DFT results

DFT-LDA run on Cr3Si-type Ta3Pt (remark: doubtful: the average over energy may be far from the value at the Fermi level itself, and can even change the other way) finished: density of electronic states g(E) within roughly 0.4 eV on either side of the Fermi level = 0.988 states/eV per atom
hybrid DFT (HSE06) run on CoNiB [Fmmm] finished: density of electronic states g(E) within roughly 0.4 eV on either side of the Fermi level = 0.280 states/eV per atom, spin polarization near the Fermi level = -32.90 %, max. atomic spin moment m_s = 1.773 Bohr magnetons
HISS run on HfTi2V6Mn3 [Immm], -3.6% biaxial strain parallel to (001), zero out-of-plane strain finished: density of electronic states g(E) within roughly 0.4 eV on either side of the Fermi level = 0.554 states/eV per atom, strain energy = 57.69 meV/atom, average in-plane stress (tensile positive) = -20.53 GPa
rVV10 run on niobium(IV) telluride [P63/mmc] finished: density of electronic states g(E) within roughly 0.4 eV on either side of the Fermi level = 0.697 states/eV per atom
DFT (PBEsol) run on Au3Sn6BiSb2 [C2/m] finished: density of electronic states g(E) within roughly 0.4 eV on either side of the Fermi level = 0.473 states/eV per atom, largest normal-mode wavenumber at the simulation cell's Brillouin-zone center = 129.2 cm^-1, enthalpy of mixing ΔH_mix from the R-3m end members AuSn2Sb and AuSn2Bi = 0.808 meV/atom
hybrid DFT (HSE06) run on YMnFeGe2 [I-4m2] finished: density of electronic states g(E) within roughly 0.4 eV on either side of the Fermi level = 0.254 states/eV per atom, spin polarization near the Fermi level = -31.75 %, max. atomic spin moment m_s = 4.033 Bohr magnetons
DFT (r2SCAN) run on Sc4Mo4Sn3Ge [I4mm], lattice fixed to that of Sc4Nb4Sn3Ge finished: density of electronic states g(E) within roughly 0.4 eV on either side of the Fermi level = 0.820 states/eV per atom
HSEsol+SOC run on MgGe2 [R-3m] finished: density of electronic states g(E) within roughly 0.4 eV on either side of the Fermi level = 0.220 states/eV per atom
LDA (VWN) run on TiTeSe [Cm] finished: density of electronic states g(E) within roughly 0.4 eV on either side of the Fermi level = 0.482 states/eV per atom
HSE12s run on Sc2SeTe [C2/m] finished: density of electronic states g(E) within roughly 0.4 eV on either side of the Fermi level = 0.448 states/eV per atom
DFT (r2SCAN) run on Zr2Ta2SiGe [Imma] finished: density of electronic states g(E) within roughly 0.4 eV on either side of the Fermi level = 0.386 states/eV per atom
DFT (PBEsol) run on ZnYAl4 [P-3m1] finished: density of electronic states g(E) within roughly 0.4 eV on either side of the Fermi level = 0.469 states/eV per atom
r²SCAN+SOC run on A15 V3Ir finished: density of electronic states g(E) within roughly 0.4 eV on either side of the Fermi level = 0.708 states/eV per atom
WC run on Ca3Y2LuRh6 [Cmmm] finished: density of electronic states g(E) within roughly 0.4 eV on either side of the Fermi level = 0.408 states/eV per atom
DFT-LDA run on In2Al4N3As3 [P3m1], lattice fixed to that of Ga2Al4N3As3 finished: density of electronic states g(E) within roughly 0.4 eV on either side of the Fermi level = 0.105 states/eV per atom
DFT (PBEsol) run on Hf3Co6AlIn2 [Immm] finished: density of electronic states g(E) within roughly 0.4 eV on either side of the Fermi level = 0.575 states/eV per atom, spin polarization near the Fermi level = 27.32 %, VRH shear modulus G = 88.13 GPa, Young's modulus (Voigt–Reuss–Hill average) = 226.9 GPa, largest normal-mode wavenumber at the simulation cell's Brillouin-zone center = 311.9 cm^-1, max. atomic spin moment m_s = 0.603 Bohr magnetons